Calculated properties

At the r²SCAN+D4 level, GeCl$_{4}$ in P2$_{1}$/c, no. 14 shows a formation energy of -1.14 eV per atom.